{"compound": "single Cs atom on free-standing monolayer 1H-MoS2 with a single Mo vacancy", "system": "where it lands", "method": "r2SCAN+rVV10", "Bader charge of Cs [e]": 0.90, "Hirshfeld moment of Cs [μB]": 0.00, "net spin moment [μB]": 1, "shortest Cs-S distance [Å]": 3.36}
{"compound": "Cs adatom on free-standing graphene with a tetravacancy (one C and its three nearest neighbours removed)", "system": "where it lands", "method": "r2SCAN+rVV10", "Bader charge of Cs [e]": 0.88, "Hirshfeld moment of Cs [μB]": 0.00, "net spin moment [μB]": 0, "shortest Cs-C distance [Å]": 3.32}